DFT results

tetragonal Mn4FePtNi4(110) slab (space group P4/m, No. 83), 9.4 Å film; HSE06; net magnetization: 2.4 μ_B/atom
tetragonal FeIr2Pt(100) slab (space group I-4m2, No. 119), 5.7 Å film; HSE06; net magnetization: 1.3 μ_B/atom
Pt2Ni (space group I4/mmm), (100) surface, 6.8 Å film; PBEsol; net magnetization: 0.5 μ_B/atom
tetragonal Ti3FeIr2(110) slab (space group P4/mmm, No. 123), 4.1 Å film; r²SCAN+SOC; net magnetization: 0.3 μ_B/atom
RuNi5 (space group Pmmn), (010) surface, 15.0 Å film; PBEsol; net magnetization: 0.3 μ_B/atom
double perovskite strontium copper tungstate(100) slab, 10.7 Å film; PBEsol; net magnetization: 0.1 μ_B/atom
Fr2NaFeCl6 (space group Fm-3m); HSE06; net magnetization: 0.5 μ_B/atom
tetragonal Cs2AuMnBr6(100) slab (space group I4/mmm, No. 139), 11.6 Å film; r²SCAN; net magnetization: 0.4 μ_B/atom
monoclinic Ru2Co3 (space group C2/m, No. 12); LDA; net magnetization: 0.4 μ_B/atom
cubic plutonium dodecaboride (PuB12) (space group Fm-3m, No. 225); r²SCAN; net magnetization: 0.3 μ_B/atom
V2Co5Ni (space group I4/mmm); BEEF-vdW (remark: doubtful); net magnetization: 0.3 μ_B/atom
Ba2CoB2O6 (space group C2/m); PBEsol+U (remark: not the ground state); net magnetization: 0.3 μ_B/atom
tetragonal Co2Pd2Ni(110) slab (space group I4mm, No. 107), 5.5 Å film; PBEsol; net magnetization: 1.0 μ_B/atom
orthorhombic Rb2RhCo2S4 (space group Fmmm, No. 69); r²SCAN; net magnetization: 0.3 μ_B/atom
hexagonal CoNi3(11-20) slab (space group P-6m2, No. 187), 3.7 Å film; PBEsol; net magnetization: 1.0 μ_B/atom
perovskite gadolinium indate; v2-sregTM; net magnetization: 1.4 μ_B/atom
tetragonal Ta3Mo2Fe(101) slab (space group P4/mmm, No. 123), 9.0 Å film; r²SCAN; net magnetization: 0.3 μ_B/atom
V2Sn3Se10 (space group C2/m), sheet, 1 layer; rVV10; net magnetization: 0.1 μ_B/atom
Cr3W3Pt2 (space group R32); OFR2; net magnetization: 0.4 μ_B/atom
scheelite gadolinium vanadate(001) slab, 8.5 Å film; HSE06; net magnetization: 1.2 μ_B/atom
FePd8 (space group I4/mmm), (100) surface, 8.2 Å film; r²SCAN; net magnetization: 0.7 μ_B/atom
rhombohedral CrZrCN(11-20) slab (space group R3m, No. 160), 9.4 Å film; r²SCAN (remark: not the ground state; doubtful: the cells may be in different spin or electronic states, so their differences needn't come from the stated change); net magnetization: 0.1 μ_B/atom
tetragonal Hf3RhCo2(101) slab (space group P4/mmm, No. 123), 11.9 Å film; N12; net magnetization: 0.2 μ_B/atom
B2 SmRh; PBEsol; net magnetization: 2.7 μ_B/atom
ZrNiAl-type GdPdAl(10-10) slab, 18.5 Å film; PBEsol; net magnetization: 2.4 μ_B/atom
rhombohedral Ti3CoS6(11-20) slab (space group R-3, No. 148), 8.6 Å film; r²SCAN (remark: doubtful); net magnetization: 0.1 μ_B/atom
MnAsSe, (001) film, about 8 Å thick (on the ordered crystal's own axes); v2-sregTM (remark: doubtful); net magnetization: 0.4 μ_B/atom
Pd8Ag, slab model of the (100) surface, about 8 Å thick ({110} on the underlying cubic axes), with Co for the outermost Pd; LDA; net magnetization: 0.8 μ_B/atom
rhombohedral MnFeNi2 (space group R3m, No. 160); optPBE-vdW (remark: doubtful); net magnetization: 0.1 μ_B/atom
cubic PuRu(110) slab (space group Pm-3m, No. 221), 11.7 Å film; r²SCAN (remark: doubtful); net magnetization: 2.2 μ_B/atom
Mn2AlSi, (100) film, about 8 Å thick (on the ordered crystal's own axes), with Zn for the outermost Al; HSE06; net magnetization: 1.6 μ_B/atom
tetragonal Y3Fe2B2N3(100) slab (space group I4/mmm, No. 139), 6.8 Å film; vdW-DF2; net magnetization: 0.3 μ_B/atom